Crystal, Symmetry, Method, Result
MgZnO2, I-42d, r²SCAN+SOC, spin splitting of the valence band 0.00 meV; spin splitting ΔCB 0.00 meV
cubic Mg6Pd7Al16, Fm-3m, r2SCAN, plasma frequency ωp 3.25 eV; rms band velocity at the Fermi level 4.42 ×10⁵ m/s; resistivity–mean free path product (ρλ) 22.7 ×10⁻¹⁶ Ω m²
tetragonal Mg5AuIn4, P4/mmm, r2SCAN, Fermi-level density of states g(EF) in the presence of SOC 0.38 per eV per atom
Au2PtIn, I-4m2, r2SCAN, Fermi-level DOS projected onto Au 5d orbitals (per eV per Au atom) 0.094; Fermi-level DOS projected onto Pt 5d orbitals (per eV per Pt atom) 0.26; Fermi-level DOS projected onto In 5s orbitals (per eV per In atom) 0.12; Fermi-level DOS projected onto In 5p orbitals (per eV per In atom) 0.35